Computed values

a mean-field microkinetic model on r²SCAN+rVV10//rev-vdW-DF2 (worse than guessing on published processes) run on AB-type thermal ALD of Ir on Ir(111) (A = Ir(EtCp)(CO)2, B = O2), doses: 10 Pa for 2 s then 100 Pa for 10 s, with 5 s purges (remark: this model missed its lab check; the precursor already loosens a ligand as it lands; the model has no sink for the precursor's carbon, so any that stays limits growth; self-limited growth; may be a numerical spike) finished: net Ir growth per cycle (400 °C) = 17 atoms/nm²